With DFT (r2SCAN), we obtain for hexagonal TiPo (P6_3/mmc, #194) a R at λ = 450 nm of 32 %, a R at λ = 550 nm of 32 %, a R at λ = 633 nm of 32 % and a R at λ = 650 nm of 32 %.

Calculations on tetragonal HfZrBi4 (I422, #97) with r2SCAN+rVV10 yield a R at λ = 450 nm of 56 %, a R at λ = 550 nm of 58 %, a R at λ = 633 nm of 57 % and a R at λ = 650 nm of 56 %.

Calculations on BaIn4 (C2/m) with DFT (r2SCAN) yield a R at λ = 450 nm of 65 %, a R at λ = 550 nm of 62 %, a R at λ = 633 nm of 60 % and a R at λ = 650 nm of 61 %.

With r2SCAN+rVV10, we obtain for monoclinic Ba5ScS6 (C2/m, #12) a R at λ = 450 nm of 17 %, a R at λ = 550 nm of 13 %, a R at λ = 633 nm of 10 % and a R at λ = 650 nm of 10 %.

Calculations on hexagonal Rh2Al5 (P6_3/mmc, #194) with DFT (r2SCAN) yield a R at λ = 450 nm of 51 %, a R at λ = 550 nm of 48 %, a R at λ = 633 nm of 52 % and a R at λ = 650 nm of 51 %.

With DFT (r2SCAN), we obtain for Ti4SnC3 (P63/mmc) a R at λ = 450 nm of 45 %, a R at λ = 550 nm of 53 %, a R at λ = 633 nm of 54 % and a R at λ = 650 nm of 54 %.

Calculations on tetragonal ScCu5Al2 (P4/mmm, #123) with DFT (r2SCAN) yield a R at λ = 450 nm of 48 %, a R at λ = 550 nm of 51 %, a R at λ = 633 nm of 56 % and a R at λ = 650 nm of 59 %.

Calculations on tetragonal HfZr9Zn2 (P4/mmm, #123) with DFT (r2SCAN) yield a R at λ = 450 nm of 56 %, a R at λ = 550 nm of 59 %, a R at λ = 633 nm of 61 % and a R at λ = 650 nm of 62 %.

Calculations on orthorhombic CaThGa3 (Cmcm, #63) with DFT (r2SCAN) yield a R at λ = 450 nm of 53 %, a R at λ = 550 nm of 53 %, a R at λ = 633 nm of 52 % and a R at λ = 650 nm of 52 %.

Calculations on Mg6AuBi2 (P-62m) with DFT (r2SCAN) yield a R at λ = 450 nm of 59 %, a R at λ = 550 nm of 60 %, a R at λ = 633 nm of 59 % and a R at λ = 650 nm of 59 %.

Calculations on tetragonal Pd5InSe2 (I4/mmm, #139) with r2SCAN+rVV10 yield a R at λ = 450 nm of 58 %, a R at λ = 550 nm of 61 %, a R at λ = 633 nm of 63 % and a R at λ = 650 nm of 63 %.

With DFT (r2SCAN), we obtain for orthorhombic VRhIr4 (Cmmm, #65) a R at λ = 450 nm of 73 %, a R at λ = 550 nm of 71 %, a R at λ = 633 nm of 72 % and a R at λ = 650 nm of 72 %.

Calculations on orthorhombic Y4Ni3Ge (Pmm2, #25) with DFT (r2SCAN) yield a R at λ = 450 nm of 50 %, a R at λ = 550 nm of 56 %, a R at λ = 633 nm of 58 % and a R at λ = 650 nm of 58 %.

Calculations on hexagonal La3Rh2AgIn3 (P-62m, #189) with DFT (r2SCAN) yield a R at λ = 450 nm of 52 %, a R at λ = 550 nm of 54 %, a R at λ = 633 nm of 54 % and a R at λ = 650 nm of 55 %.

With DFT (r2SCAN), we obtain for tetragonal TiS (I4_1md, #109) a R at λ = 450 nm of 39 %, a R at λ = 550 nm of 44 %, a R at λ = 633 nm of 50 % and a R at λ = 650 nm of 51 %.

With DFT (r2SCAN), we obtain for Pd8GaSn2 (Immm) a R at λ = 450 nm of 50 %, a R at λ = 550 nm of 57 %, a R at λ = 633 nm of 61 % and a R at λ = 650 nm of 62 %.

With DFT (r2SCAN), we obtain for rhombohedral W3Mo3Al2 (R32, #155) a R at λ = 450 nm of 56 %, a R at λ = 550 nm of 58 %, a R at λ = 633 nm of 58 % and a R at λ = 650 nm of 58 %.

With DFT (r2SCAN), we obtain for rhombohedral CuAg7 (R-3m, #166) a R at λ = 450 nm of 77 %, a R at λ = 550 nm of 90 %, a R at λ = 633 nm of 95 % and a R at λ = 650 nm of 96 %.

With DFT (r2SCAN), we obtain for inverse Heusler Mn2NiIn a R at λ = 450 nm of 49 %, a R at λ = 550 nm of 41 %, a R at λ = 633 nm of 43 % and a R at λ = 650 nm of 43 %.

With DFT (r2SCAN), we obtain for La2Mg4IrCu (Amm2) a R at λ = 450 nm of 56 %, a R at λ = 550 nm of 58 %, a R at λ = 633 nm of 59 % and a R at λ = 650 nm of 59 %.

With DFT (r2SCAN), we obtain for LaAu3Al4 (P4/mmm) a R at λ = 450 nm of 45 %, a R at λ = 550 nm of 45 %, a R at λ = 633 nm of 54 % and a R at λ = 650 nm of 58 %.

With DFT (r2SCAN), we obtain for rhombohedral AgCu3Se3 (R-3, #148) a R at λ = 450 nm of 21 %, a R at λ = 550 nm of 16 %, a R at λ = 633 nm of 29 % and a R at λ = 650 nm of 34 %.

Calculations on monoclinic Sr2ZnIn3 (Cm, #8) with DFT (r2SCAN) yield a R at λ = 450 nm of 59 %, a R at λ = 550 nm of 61 %, a R at λ = 633 nm of 58 % and a R at λ = 650 nm of 58 %.

With DFT (r2SCAN), we obtain for W4Cr3 (P6/mmm) a R at λ = 450 nm of 59 %, a R at λ = 550 nm of 59 %, a R at λ = 633 nm of 59 % and a R at λ = 650 nm of 60 %.

Calculations on orthorhombic Hf2AgZn3 (Fmmm, #69) with DFT (r2SCAN) yield a R at λ = 450 nm of 46 %, a R at λ = 550 nm of 55 %, a R at λ = 633 nm of 60 % and a R at λ = 650 nm of 60 %.

Calculations on orthorhombic Nb6RhC4 (Cmcm, #63) with DFT (r2SCAN) yield a R at λ = 450 nm of 47 %, a R at λ = 550 nm of 53 %, a R at λ = 633 nm of 56 % and a R at λ = 650 nm of 57 %.

Calculations on Ba2LaTe3 (P-3m1) with r2SCAN+rVV10 yield a R at λ = 450 nm of 22 %, a R at λ = 550 nm of 16 %, a R at λ = 633 nm of 9 % and a R at λ = 650 nm of 8 %.

With DFT (r2SCAN), we obtain for orthorhombic Pt2PdAl (Fmmm, #69) a R at λ = 450 nm of 57 %, a R at λ = 550 nm of 64 %, a R at λ = 633 nm of 60 % and a R at λ = 650 nm of 58 %.

With DFT (r2SCAN), we obtain for orthorhombic BaCuMg2S4 (Cmcm, #63) a R at λ = 450 nm of 14 %, a R at λ = 550 nm of 10 %, a R at λ = 633 nm of 12 % and a R at λ = 650 nm of 13 %.

Calculations on La6As2PSe3 (C2/m) with r2SCAN+rVV10 yield a R at λ = 450 nm of 28 %, a R at λ = 550 nm of 24 %, a R at λ = 633 nm of 16 % and a R at λ = 650 nm of 14 %.

Calculations on Sr2AgGa3Al4 (P-4m2) with DFT (r2SCAN) yield a R at λ = 450 nm of 59 %, a R at λ = 550 nm of 57 %, a R at λ = 633 nm of 54 % and a R at λ = 650 nm of 52 %.

With DFT (r2SCAN), we obtain for tetragonal Hf4ZnGa11 (P4mm, #99) a R at λ = 450 nm of 61 %, a R at λ = 550 nm of 61 %, a R at λ = 633 nm of 60 % and a R at λ = 650 nm of 59 %.